compound & space group & case & functional & result \\
\hline
cubic YSc$_6$Se$_8$ & Fm-3m, #225 & - & r2SCAN, for the best-conducting or the mean polarisation & energy ħω_pl of the lowest plasma resonance (highest-conductivity or mean polarisation) 1.92 eV \\
cubic RaHfO$_3$ & Pm-3m, #221 & temperature: 300, mass of: Hf, mass: 118.7 & Boltzmann equation in the hybrid HSE06, with Hf's mass set to 118.7 & coherence fraction κ$_C$/κ$_L$ at room temperature (HSE06 phonon BTE, one element's mass changed) 2.28 %; Γ$_{4ph}$/Γ$_{total}$ of heat-carrying modes (300 K, BTE, HSE06, modified mass for one element) 7.0 %; phonon mean free path at 50% cumulative lattice thermal conductivity at room temperature (BTE, HSE06, one element's mass changed) 23.0 nm; lattice thermal conductivity along the a axis at room temperature from the Boltzmann transport equation using HSE06, with the mass of one element altered 11.20 W/mK; κ$_L$ along b at room temperature (BTE, HSE06, one element's mass modified) 11.20 W/mK; κ$_{ph}$ parallel to c at room temperature from the Peierls–Boltzmann equation at the HSE06 level, with one element assigned a different mass 11.20 W/mK \\